HfZr<sub>5</sub>Ga<sub>3</sub> (P6<sub>3</sub>/mcm) | DFT (r2SCAN) | colour CIELAB (L*): 76 | colour CIELAB (a*): -1 | colour CIELAB (b*): -1 | colour CIELAB (C*): 1